First-principles data

| Formula | Symmetry | Theory | Energy above hull (E_hull) [meV atom⁻¹] | Cohesive energy per atom [eV per atom] | Calculated density [g cm⁻³] |
|---|---|---|---|---|---|
| K₂Cd₂O₃ | P2₁/c, No. 14 | DFT (r2SCAN) | 0.0 | 3.05 | 4.58 |
| MnPS₃ | C2/m, No. 12 | r²SCAN+rVV10 | 0.0 | 3.92 | 2.96 |